a bilayer of GaSe-type GaInS2 (S-Ga-In-S from the bottom) on GaSe-type GaInS2 (S-In-Ga-S from the bottom) midway between AbbA BaaB and AbbA CbbC stacking, sites lettered from the bottom, anions in capitals by LDA (remark: not checked against measurements) => energy relative to AbbA BaaB stacking 15.86 meV per unit cell, vertical separation between the closest atomic planes of neighboring layers 3.081 Å